First-principles data

At the PBEsol+SOC level, Na$_{2}$Zn$_{2}$GeSn in P$\bar{6}$m2 shows a density of electronic states g(E) within roughly 0.2 eV on either side of the Fermi level of 0.304 states/eV per atom.
According to GW (G0W0 from PBE), Ba$_{2}$AlSbO$_{6}$ in Fm$\bar{3}$m has a calculated bandgap energy of 3.32 eV.
According to DFT-LDA, gallium monosulfide in Fm$\bar{3}$m has a density of electronic states g(E) within roughly 0.2 eV on either side of the Fermi level of 0.403 states/eV per atom and an average electron speed at the Fermi level of 9.082 10⁵ m/s.
At the DFT (PBEsol) level, Cd$_{5}$Zn$_{3}$Se$_{6}$Te$_{2}$ in R3m shows a heat of formation of -0.51 eV atom⁻¹.
According to r²SCAN0, CuHg$_{2}$GaS$_{4}$ in Ama2 has a calculated bandgap energy of 1.71 eV.
At the WC level, Li$_{2}$CaAg$_{2}$P$_{2}$ in R$\bar{3}$m shows a density of electronic states g(E) within roughly 0.2 eV on either side of the Fermi level of 0.104 states/eV per atom.
According to DFT-LDA, CsZn4As3 in P4/mmm has a density of electronic states g(E) within roughly 0.2 eV on either side of the Fermi level of 0.064 states/eV per atom.
According to PET-OMAD-S (machine-learned potential), Ba$_{2}$HfS$_{4}$ in Pbam has a mean atomic volume of 26.7 Å³/atom.